Computed values

## tetragonal SrAl₄ (I4/mmm)
LDA results
atomic volume: 21 Å3/atom